Formula, Symmetry, Functional, Enthalpy of formation [eV/atom]
orthorhombic Sn2Sb2O5, C222_1, r²SCAN+rVV10, -1.52